Relaxed structures from a DFT study of Co(CO)3(NO) adsorbed on Si(111), with one H on each top Si atom

They can include metastable forms and reference structures, such as a clean host or a free molecule. Learned potentials proposed many of the starting structures, and made any amorphous part.

A slab (C3CoH18NO4Si54), relaxed in r2SCAN+rVV10 with the first 27 atoms held:
81
Lattice="11.531 0 0 -5.7655 9.9862 0 0 0 31" pbc="T T F"
H 1.922 1.11 5
H 5.766 1.11 5
H 9.609 1.11 5
H 0 4.438 5
H 3.844 4.438 5
H 7.687 4.438 5
H -1.922 7.767 5
H 1.922 7.767 5
H 5.766 7.767 5
Si 1.922 1.11 6.496
Si 5.766 1.11 6.496
Si 9.609 1.11 6.496
Si 0 4.438 6.496
Si 3.844 4.438 6.496
Si 7.687 4.438 6.496
Si -1.922 7.767 6.496
Si 1.922 7.767 6.496
Si 5.766 7.767 6.496
Si 0 0 7.28
Si 3.844 0 7.28
Si 7.687 0 7.28
Si -1.922 3.329 7.28
Si 1.922 3.329 7.28
Si 5.766 3.329 7.28
Si -3.844 6.657 7.28
Si 0 6.657 7.28
Si 3.844 6.657 7.28
Si 0 0 9.63
Si 3.842 0.002 9.628
Si 7.689 0.002 9.628
Si -1.922 3.328 9.629
Si 1.922 3.328 9.629
Si 5.766 3.329 9.632
Si -3.844 6.657 9.63
Si 0 6.655 9.626
Si 3.845 6.657 9.63
Si 0.001 2.218 10.417
Si 3.845 2.22 10.42
Si 7.688 2.22 10.421
Si -1.921 5.547 10.413
Si 1.922 5.547 10.414
Si 5.766 5.548 10.423
Si -3.843 8.877 10.417
Si 0.001 8.876 10.401
Si 3.844 8.877 10.416
Si 0.001 8.875 12.743
Si 0.001 2.218 12.769
Si 3.846 2.218 12.774
Si 7.687 2.218 12.774
Si -1.919 5.549 12.763
Si 1.921 5.549 12.764
Si 5.766 5.549 12.779
Si -3.84 8.877 12.769
Si 3.841 8.877 12.768
Si 1.923 1.109 13.533
Si 5.767 1.098 13.525
Si 9.611 1.108 13.533
Si 0.001 4.438 13.528
Si 3.84 4.44 13.532
Si 7.694 4.44 13.532
Si -1.913 7.768 13.522
Si 1.915 7.768 13.521
Si 5.766 7.772 13.529
H 1.921 1.107 15.029
H 5.767 1.056 15.016
H 9.613 1.106 15.029
H 0.001 4.441 15.024
H 3.822 4.45 15.029
H 7.713 4.451 15.028
H -1.887 7.774 15.014
H 1.892 7.775 15.014
H 5.764 7.782 15.024
O 5.771 3.087 16.833
O 3.474 7.345 17.224
O -3.498 7.372 17.204
N 5.769 4.153 17.268
C 4.372 6.692 17.487
C 7.145 6.707 17.473
Co 5.766 5.662 17.901
C 5.778 5.743 19.68
O 5.787 5.774 20.821

A slab (C3CoH18NO4Si54), relaxed in r2SCAN+rVV10 with the first 27 atoms held:
81
Lattice="11.531 0 0 -5.7655 9.9862 0 0 0 31" pbc="T T F"
H 1.922 1.11 5
H 5.766 1.11 5
H 9.609 1.11 5
H 0 4.438 5
H 3.844 4.438 5
H 7.687 4.438 5
H -1.922 7.767 5
H 1.922 7.767 5
H 5.766 7.767 5
Si 1.922 1.11 6.496
Si 5.766 1.11 6.496
Si 9.609 1.11 6.496
Si 0 4.438 6.496
Si 3.844 4.438 6.496
Si 7.687 4.438 6.496
Si -1.922 7.767 6.496
Si 1.922 7.767 6.496
Si 5.766 7.767 6.496
Si 0 0 7.28
Si 3.844 0 7.28
Si 7.687 0 7.28
Si -1.922 3.329 7.28
Si 1.922 3.329 7.28
Si 5.766 3.329 7.28
Si -3.844 6.657 7.28
Si 0 6.657 7.28
Si 3.844 6.657 7.28
Si 7.689 0 9.629
Si -1.922 3.329 9.628
Si 1.923 3.328 9.627
Si 5.767 3.331 9.63
Si -3.844 6.656 9.632
Si 0 6.657 9.628
Si 3.847 6.656 9.63
Si -5.764 9.984 9.628
Si -1.921 9.985 9.628
Si 0 2.218 10.408
Si 3.846 2.218 10.411
Si 7.688 2.219 10.416
Si -1.921 5.548 10.419
Si 1.923 5.548 10.411
Si 5.767 5.548 10.428
Si -3.842 8.876 10.418
Si 0.002 8.876 10.415
Si 3.845 8.876 10.416
Si 0.001 2.217 12.755
Si 3.845 2.217 12.759
Si 7.689 2.217 12.768
Si -1.916 5.546 12.772
Si 1.923 5.547 12.758
Si 5.766 5.546 12.787
Si -3.84 8.879 12.771
Si 0.005 8.877 12.766
Si 3.844 8.876 12.768
Si 1.922 1.114 13.524
Si 5.765 1.11 13.529
Si 9.613 1.109 13.527
Si 0.008 4.431 13.523
Si 3.837 4.432 13.527
Si 7.695 4.435 13.535
Si -1.916 7.767 13.527
Si 1.924 7.763 13.529
Si 5.768 7.772 13.534
H 1.916 1.134 15.016
H 5.762 1.11 15.025
H 9.619 1.112 15.023
H 0.024 4.416 15.015
H 3.804 4.412 15.02
H 7.713 4.421 15.031
H -1.906 7.771 15.023
H 1.923 7.759 15.025
H 5.767 7.796 15.03
O 5.561 5.456 16.834
O -1.136 5.553 17.204
O -3.354 9.537 17.215
N 6.489 5.981 17.269
C -2.145 6.014 17.473
C -3.494 8.436 17.48
Co -3.724 6.719 17.899
C -3.645 6.756 19.679
O -3.611 6.768 20.819

A slab (C3CoH18NO4Si54), relaxed in r2SCAN+rVV10 with the first 27 atoms held:
81
Lattice="11.531 0 0 -5.7655 9.9862 0 0 0 31" pbc="T T F"
H 1.922 1.11 5
H 5.766 1.11 5
H 9.609 1.11 5
H 0 4.438 5
H 3.844 4.438 5
H 7.687 4.438 5
H -1.922 7.767 5
H 1.922 7.767 5
H 5.766 7.767 5
Si 1.922 1.11 6.496
Si 5.766 1.11 6.496
Si 9.609 1.11 6.496
Si 0 4.438 6.496
Si 3.844 4.438 6.496
Si 7.687 4.438 6.496
Si -1.922 7.767 6.496
Si 1.922 7.767 6.496
Si 5.766 7.767 6.496
Si 0 0 7.28
Si 3.844 0 7.28
Si 7.687 0 7.28
Si -1.922 3.329 7.28
Si 1.922 3.329 7.28
Si 5.766 3.329 7.28
Si -3.844 6.657 7.28
Si 0 6.657 7.28
Si 3.844 6.657 7.28
Si 0.001 0 9.629
Si 3.842 -0.001 9.627
Si 7.689 0.002 9.627
Si -1.921 3.329 9.63
Si 1.922 3.33 9.629
Si 5.766 3.329 9.63
Si -3.844 6.657 9.631
Si 0.002 6.656 9.628
Si 3.845 6.657 9.631
Si 0.001 2.219 10.417
Si 3.844 2.218 10.412
Si 7.688 2.22 10.419
Si -1.92 5.548 10.415
Si 1.924 5.548 10.421
Si 5.767 5.548 10.422
Si -3.844 8.876 10.419
Si 0.001 8.877 10.402
Si 3.845 8.877 10.415
Si 0.001 8.879 12.745
Si 0.001 2.219 12.769
Si 3.845 2.214 12.761
Si 7.688 2.219 12.772
Si 1.924 5.549 12.775
Si 5.767 5.547 12.777
Si -1.917 5.551 12.766
Si -3.842 8.875 12.773
Si 3.843 8.878 12.766
Si 1.924 1.109 13.53
Si 5.765 1.103 13.524
Si 9.611 1.11 13.532
Si 0.002 4.438 13.533
Si 3.846 4.43 13.529
Si 7.695 4.44 13.53
Si -1.911 7.771 13.523
Si 1.917 7.774 13.523
Si 5.764 7.769 13.533
H 1.928 1.113 15.026
H 5.755 1.082 15.017
H 9.612 1.107 15.028
H -0.002 4.438 15.029
H 3.85 4.403 15.024
H 7.708 4.444 15.025
H -1.883 7.781 15.015
H 1.895 7.799 15.015
H 5.754 7.774 15.03
O 3.261 6.477 16.97
O -3.453 6.999 17.108
O 6.376 2.752 17.201
N 4.27 6.074 17.351
C 7.154 6.405 17.419
C 6.117 3.829 17.477
Co 5.698 5.505 17.913
C 5.858 5.485 19.687
O 5.941 5.482 20.825

A slab (C3CoH18NO4Si54), relaxed in r2SCAN+rVV10 with the first 27 atoms held:
81
Lattice="11.531 0 0 -5.7655 9.9862 0 0 0 31" pbc="T T F"
H 1.922 1.11 5
H 5.766 1.11 5
H 9.609 1.11 5
H 0 4.438 5
H 3.844 4.438 5
H 7.687 4.438 5
H -1.922 7.767 5
H 1.922 7.767 5
H 5.766 7.767 5
Si 1.922 1.11 6.496
Si 5.766 1.11 6.496
Si 9.609 1.11 6.496
Si 0 4.438 6.496
Si 3.844 4.438 6.496
Si 7.687 4.438 6.496
Si -1.922 7.767 6.496
Si 1.922 7.767 6.496
Si 5.766 7.767 6.496
Si 0 0 7.28
Si 3.844 0 7.28
Si 7.687 0 7.28
Si -1.922 3.329 7.28
Si 1.922 3.329 7.28
Si 5.766 3.329 7.28
Si -3.844 6.657 7.28
Si 0 6.657 7.28
Si 3.844 6.657 7.28
Si 3.845 0 9.629
Si -1.921 3.328 9.627
Si 1.923 3.33 9.63
Si 5.765 3.329 9.629
Si 0.002 6.657 9.629
Si 3.844 6.656 9.632
Si 7.686 6.657 9.629
Si -5.765 9.984 9.628
Si 1.923 9.984 9.629
Si 0.002 2.217 10.409
Si 3.844 2.219 10.417
Si 7.687 2.218 10.409
Si -1.921 5.549 10.409
Si 1.923 5.548 10.424
Si 5.766 5.546 10.421
Si -3.842 8.876 10.415
Si 0.001 8.876 10.416
Si 3.845 8.875 10.42
Si 0.001 2.216 12.757
Si 3.844 2.218 12.768
Si 7.689 2.218 12.756
Si -1.921 5.547 12.756
Si 1.921 5.547 12.781
Si 5.77 5.545 12.775
Si -3.84 8.876 12.766
Si 0.001 8.877 12.767
Si 3.847 8.878 12.773
Si 1.921 1.109 13.528
Si 5.769 1.111 13.528
Si 9.61 1.115 13.524
Si -0.006 4.431 13.522
Si 3.846 4.435 13.535
Si 7.696 4.433 13.523
Si -1.919 7.763 13.528
Si 1.923 7.771 13.532
Si 5.771 7.766 13.529
H 1.917 1.111 15.024
H 5.774 1.113 15.024
H 9.605 1.136 15.017
H -0.034 4.41 15.014
H 3.849 4.426 15.032
H 7.719 4.419 15.015
H -1.919 7.759 15.023
H 1.921 7.789 15.028
H 5.784 7.768 15.025
O 1.439 5.563 16.965
O 6.278 5.314 17.151
O 4.296 9.453 17.184
N 2.42 6.016 17.36
C 5.319 5.854 17.453
C 4.116 8.364 17.474
Co 3.808 6.67 17.931
C 3.956 6.718 19.706
O 4.031 6.738 20.844
